{"compound": "As2 Ba2 Pt1", "space_group": "C2/m, no. 12", "method": "r2SCAN+rVV10", "elastic constant (C44) [GPa]": 29.9, "elastic constant (C55) [GPa]": 35.5, "elastic constant (C66) [GPa]": 22.0, "elastic constant (C15) [GPa]": -4.0, "elastic constant (C25) [GPa]": 1.5, "elastic constant (C35) [GPa]": -2.3}
{"compound": "C8H6O2N2S4", "space_group": "P-1", "method": "r2SCAN+rVV10", "bulk over shear modulus": 2.35, "longitudinal sound speed [km/s]": 3.52, "transverse sound speed [km/s]": 1.83, "mean sound speed [km/s]": 2.05, "Debye temperature [K]": 267, "minimum lattice thermal conductivity [W/(m K)]": 0.76}
{"compound": "Ni6GaSe2", "space_group": "I4mm", "method": "r²SCAN", "states at the Fermi level per eV per atom of its element (Ni 3d)": 0.61, "states at the Fermi level per eV per atom of its element (Ga 4s)": 0.030, "states at the Fermi level per eV per atom of its element (Ga 4p)": 0.098, "states at the Fermi level per eV per atom of its element (Se 4p)": 0.36}
{"compound": "KLi2VO4", "space_group": "I-42m", "method": "r2SCAN + SOC", "valence spin splitting [meV]": 0.00, "conduction spin splitting [meV]": 0.00}
{"compound": "Ca1 F6 Sr1 V1", "space_group": "P-31c, no. 163", "method": "r2SCAN+U", "electrons per atom (filled shells, V 3d)": 3.4, "band centre from the valence band top (filled shells, V 3d) [eV]": -0.78, "electrons per atom (filled shells, F 2p)": 5.8, "band centre from the valence band top (filled shells, F 2p) [eV]": -6.04}
{"compound": "Au2 Cs1 Rb1 Se2", "space_group": "Amm2, no. 38", "method": "HSE", "calculated band gap [eV]": 2.57}
{"compound": "C22H24Eu2O16", "space_group": "P-1, no. 2", "method": "r2SCAN+rVV10", "bulk over shear modulus": 2.54, "longitudinal sound speed [km/s]": 4.50, "transverse sound speed [km/s]": 2.28, "mean sound speed [km/s]": 2.56, "Debye temperature [K]": 357, "minimum lattice thermal conductivity [W/(m K)]": 1.1}
{"compound": "Ru2MoGe", "space_group": "P4/mmm", "method": "r²SCAN", "states at the Fermi level [per eV per atom]": 0.62}
{"compound": "Ba1 F5 Y1", "space_group": "C2/c, no. 15", "method": "r²SCAN", "shear modulus [GPa]": 32.8, "Young's modulus [GPa]": 86.3, "Poisson ratio": 0.32, "density [g/cm³]": 5.09, "hydrostatic bulk modulus [GPa]": 77.0, "universal anisotropy index": 0.90}
{"compound": "Au1 In5 Y1", "space_group": "P4/mmm, no. 123", "method": "r²SCAN", "wavelength (dip in reflectance) [nm]": 460, "reflectance (dip in reflectance) [%]": 64}
{"compound": "Fr2 Hg1 I4", "space_group": "P2_1/m, no. 11", "method": "r2SCAN+rVV10", "mean Bader basin volume (Fr) [Å³]": 46.4, "mean Bader basin volume (Hg) [Å³]": 27.5, "mean Bader basin volume (I) [Å³]": 54.6}
{"compound": "Al3 Au4 Ca2", "space_group": "Cmce, no. 64", "method": "r²SCAN", "formation energy [eV/atom]": -0.69}